First-principles data

## monoclinic V2TiLi2O5 [C2/m, No. 12]
r2SCAN results
calculated density: 4.58 g cm⁻³
E_hull (compound itself excluded from the hull): -6 meV atom⁻¹
crystal binding energy relative to isolated atoms: 5.80 eV per atom

## orthorhombic TiPdBaS3 [Cmcm, No. 63]
r2SCAN results
calculated density: 5.19 g cm⁻³
E_hull (compound itself excluded from the hull): 143 meV atom⁻¹
crystal binding energy relative to isolated atoms: 4.77 eV per atom
total density of states (TDOS) at EF: 0.19 per eV per atom

## rhombohedral W4TiC5 [R-3m, No. 166]
r2SCAN results
calculated density: 13.68 g cm⁻³
E_hull (compound itself excluded from the hull): 31 meV atom⁻¹
crystal binding energy relative to isolated atoms: 7.78 eV per atom
total density of states (TDOS) at EF: 0.19 per eV per atom

## rhombohedral Ge2O3 [R-3, No. 148]
r2SCAN results
calculated density: 4.62 g cm⁻³
crystal binding energy relative to isolated atoms: 4.81 eV per atom

## tetragonal EuBa2O2I2 [I4/mmm, No. 139]
r2SCAN+rVV10 results
calculated density: 6.05 g cm⁻³
E_hull (compound itself excluded from the hull): 116 meV atom⁻¹
crystal binding energy relative to isolated atoms: 4.77 eV per atom
total density of states (TDOS) at EF: 0.24 per eV per atom

## tetragonal FeCa2LiN2 [P4_2/mcm, No. 132]
r2SCAN results
calculated density: 3.05 g cm⁻³
E_hull (compound itself excluded from the hull): 41 meV atom⁻¹
crystal binding energy relative to isolated atoms: 4.05 eV per atom
total density of states (TDOS) at EF: 0.15 per eV per atom

## hexagonal Zr2N2Se [P6_3/mmc, No. 194]
r2SCAN results
calculated density: 6.27 g cm⁻³
E_hull (compound itself excluded from the hull): -155 meV atom⁻¹
crystal binding energy relative to isolated atoms: 6.58 eV per atom

## 9R-MnBaO3
r2SCAN results
calculated density: 6.19 g cm⁻³
crystal binding energy relative to isolated atoms: 5.38 eV per atom
observed: MnBaO3 (β, hexagonal, P63/mmc): density = 6.07 g/cm³ (pycnometry)